[r2SCAN+rVV10] Rb12Cu4ZnNb6Te24 (C2): largest local moment = 0.13 Bohr magnetons, spontaneous magnetization = 0.00 T, energy of the lowest non-ferromagnetic order relative to the ferromagnetic state = 5 meV per magnetic atom
[r2SCAN] ytterbium zirconium nitride Yb4ZrN4 (C2/m), (31-2)-oriented surface: surface energy γ = 0.99 J m⁻²
[r2SCAN+rVV10] francium oxide (Pnma): formation enthalpy = -1.09 eV atom⁻¹
[r2SCAN] Mg-Ni-Al compound Mg3Ni3Al2 (R-3m), (11-20)-oriented surface, no spin: surface energy γ = 1.58 J m⁻²
[r2SCAN] Mg-Mn-Ga compound MgMnGa2 (P4/mmm), (111)-oriented surface: surface energy γ = 0.96 J m⁻²
[r2SCAN] KTi4N5 (R-3m): formation enthalpy = -1.62 eV atom⁻¹
[r2SCAN] CdAgCa3As2Te2 (R3m): rigidity modulus = 24 GPa, Young's modulus (Y) = 62 GPa
[PBEsol] Sc2Mo2AlC2Cl (P63/mmc): rigidity modulus = 89 GPa, Young's modulus (Y) = 223 GPa
[r2SCAN] magnesium aluminum oxide Mg6Al2O9 (P-31m): mean atomic volume = 9.2 Å3/atom
[r2SCAN] lithium magnesium chromium fluoride LiMg4CrF12 (P2_12_12): rigidity modulus = 50 GPa, Young's modulus (Y) = 127 GPa
[PET-MAD, on structures that it relaxed and DFT didn't] Ti3Mg5Li2O5N3F2 (001) (P4/mmm) (remark: on the MgO side of (001), next to Mg): Ea(H2(g) dissociative adsorption, MLIP//MLIP) = 2.44 eV, MLIP transition-state energy for H2 dissociation on MLIP-relaxed structures = 2.44 eV, dissociative adsorption energy of H2 with fragments on neighboring sites, relaxed and evaluated with a machine-learned potential = 2.32 eV
[r2SCAN, harmonic] chromium hafnium nitride CrHf2N4 (P6_3/mmc): lowest zone-centre optical mode frequency calculated with r2SCAN (negative if imaginary) = 49 cm⁻¹, highest optical phonon frequency at the Gamma point calculated with r2SCAN without LO/TO splitting = 697 cm⁻¹, lowest cell-doubling phonon frequency (r2SCAN, negative if imaginary) = 30 cm⁻¹, softest unstable phonon frequency calculated with the r2SCAN functional (negative, or 0 if there is none) = 0 cm⁻¹, highest r2SCAN phonon frequency = 706 cm⁻¹, mean vibrational frequency from the r²SCAN functional = 358 cm⁻¹
[r2SCAN] cobalt gallium oxide CoGa5O9 (P-1): rigidity modulus = 85 GPa, Young's modulus (Y) = 220 GPa
[r2SCAN+rVV10] sodium strontium phosphide NaSrP (P-62m): mean atomic volume = 25.1 Å3/atom
[r2SCAN+rVV10] thallium silicide TlSi9 (R-3m), no spin: mean atomic volume = 21.2 Å3/atom
[r2SCAN] PtBe (P4/mmm), (201) surface: work function = 4.88 eV
[r2SCAN] ruthenium iridium oxide RuIr2O6 (P4_2/mnm): rigidity modulus = 109 GPa, Young's modulus (Y) = 290 GPa
[r2SCAN+D4] Rh2Pt2La7KTe6 (P-3m1): formation enthalpy = -1.51 eV atom⁻¹
[r2SCAN+rVV10] AgAsSe2 (C2/c): net magnetic moment μ = 0.00 μB/atom
[vdW-DF-cx] Sr3Ba6Na4Rb2Te12 (R3): theoretical density = 4.69 g cm⁻³, energy above the lowest-energy combination of other phases = 85 meV per atom
[r2SCAN] niobium gallium silicide Nb3GaSi5 (P3_121), (20-21)-oriented surface: work function = 4.38 eV
[r2SCAN] Sr3TaO6 (P21/c) (remark: the magnetic order is undecided): net magnetic moment μ = 0.10 μB/atom
[r2SCAN+D4] HTeO3 (100) (Pna2_1): IP = 7.27 eV
[r2SCAN] lanthanum bismuth oxide LaBiO3 (Pnma), (001)-oriented surface (remark: perhaps lowered by a distortion): surface energy γ = 0.35 J m⁻²
[the study of a defect (r2SCAN, against HSE06's band edges)] kyanite (Al2SiO5), H_i defect: defect formation energy at mid-gap under the most favorable growth conditions = 1.79 eV
[r2SCAN] CsThCo4Ge4 (P4/mmm): net magnetic moment μ = 0.00 μB/atom
[r2SCAN] TaZr2LiC2S2 (P6_3mc): mean atomic volume = 14.4 Å3/atom
[r2SCAN+U] GeMoO5 (Cmcm): compression modulus = 217 GPa
[r2SCAN] Mo-Ga compound Mo2Ga3 (P4/m): net magnetic moment μ = 0.00 μB/atom
[r2SCAN+D4] TaSe2Br2 (C2/m): formation enthalpy = -0.83 eV atom⁻¹
[r2SCAN] Si (P42/ncm): theoretical density = 2.24 g cm⁻³, cohesive energy per atom = 4.61 eV atom⁻¹ [experimental value: Si (Fd-3m): cohesive energy 4.63 eV per atom (experimental); Si (phase not stated): density 2.33 g/cm³ (p+ diffused layer)]
[r2SCAN] Ta-W-Sn compound Ta6W5Sn2 (I4/mmm): formation enthalpy = 0.01 eV atom⁻¹